{"compound": "(110) CuCl", "system": "reaction Cu(py)* + pyridine(g) → Cu(py)2* (py = pyridine) at a top Cu atom (originally bonded to 3 Cl), 1.60 nm² cell", "method": "ωB97M-V//r²SCAN+rVV10", "remark": "not checked against measurements; the whole slab distorted, so it may not be the real surface", "energy of reaction for ligand uptake [eV]": -0.63}
{"compound": "Si at the coincidence interface of Cu(111) with Al-terminated wurtzite AlN(0001)", "system": "one solute atom per 0.72 nm², matched at 13:9 surface cells, rotated by 13.9°, AlN strained by -2.2% and -2.2%", "method": "RPBE", "remark": "not checked against measurements; an idealized interface, with no sites tried inside the AlN", "E_seg at the most favorable segregation site, relative to a substitutional site in bulk Cu (negative if bound) [eV]": -0.24}
{"compound": "a 2-atom Zn cluster on monolayer 1T-SnS2", "system": "lowest flat-lying form", "method": "r²SCAN+rVV10", "remark": "the flat form isn't level", "minimum Zn-Zn interatomic distance in the cluster [Å]": 2.47, "closest contact with a surface S atom [Å]": 2.41, "sum of the Bader charges of the cluster atoms [e]": 0.89, "μ_spin(cluster), Hirshfeld [Bohr magnetons]": 0.0, "cluster–substrate binding energy excluding the relaxation of the detached cluster (positive = bound) [eV]": 1.24}
{"compound": "Si", "system": "substitutional Br, charge +2, 1 unpaired electron, no free-carrier scattering, 1e20 defects/cm³", "method": "r²SCAN + T-matrix and Boltzmann transport", "remark": "this method missed its lab check on dopants that give free carriers; leaves out scattering by the defect's spin or reorientation; rough, as an atom is too loosely held to be harmonic", "κL reduction at 300 K [%]": 66, "increase in inverse thermal conductivity at 300 K [m K/kW]": 12}
{"compound": "gas-phase protolysis Pt(MeCp)(CH3)2(NH2) + NH3 → Pt(MeCp)(CH3)(NH2)2 + CH4", "method": "ωB97X-D3(BJ)", "activation entropy at 298 K and 1 bar relative to the separated reactants on the singlet surface [J/(mol K)]": -155.9, "zero-point energy of the singlet transition state relative to the separated reactants [kJ/mol]": -6.3}
{"compound": "tetragonal HfSiO4", "space_group": "I41/amd, #141", "system": "pair made of a missing Hf atom and Ti at the Hf position, charge -1, spin 1/2, about C1 symmetry, nucleus: O with 1 Si at 1.69 Å and 1 Hf at 2.36 Å, with the most spin", "method": "HSE06", "remark": "this charge is never the stable one", "isotropic ¹⁷O hyperfine constant A_iso [MHz]": -42.5, "¹⁷O dipolar hyperfine coupling T (A∥ = a_iso + 2T) [MHz]": -130, "nuclear quadrupole coupling constant of ¹⁷O [MHz]": -14.6, "nuclear quadrupole coupling asymmetry η": 0.37, "net spin within the atom's Voronoi cell [electrons]": 0.874, "s-orbital spin population in the atom's PAW sphere [electrons]": 0.012}
{"compound": "rutile GeO2", "space_group": "P42/mnm, #136", "system": "W at the Ge position", "method": "G0W0@r²SCAN + r²SCAN relaxation energies", "remark": "spin-orbit coupling matters here, and is left out; less sure for a partly filled d or f shell; the host's gap may be too narrow; not converged with the cell's size; not checked against measurements", "(+1/+2) CTL above the VBM [eV]": 1.78}
{"compound": "In-Zn-O in the amorphous phase (In:Zn at. ratio 1:2)", "system": "O atom (bonded to 1 In and 3 Zn; 3.09 Å from the defect) at an O vacancy (charge 0; the missing O was bonded to 2 In and 2 Zn; nearest metals Zn at 1.5 Å, Zn at 1.6 Å, In at 2.3 Å, In at 2.6 Å and Zn at 2.9 Å)", "method": "r2SCAN", "remark": "not checked against measurements; a learned potential made the glass; with the core hole its sign may differ", "initial-state oxygen 1s core-electron binding energy minus its mean value in the film without defects [eV]": 0.39, "initial-state O 1s core-level shift (CLS) from the same atom's binding energy in the pristine structure [eV]": 0.07}